Computed values

* gas-phase dissociation YCl3(NMe3) → YCl2(NMe3) + Cl: PBE0-D3(BJ)//ωB97X-D3(BJ) (remark: not checked against measurements) bond dissociation energy at 0 K 5.67 eV